We ran r2SCAN with independent particles and HSE06's gap on Ba3CuZnSb3 in R3 and found that its optical absorption coefficient α at 1550 nm is 0.00 per μm.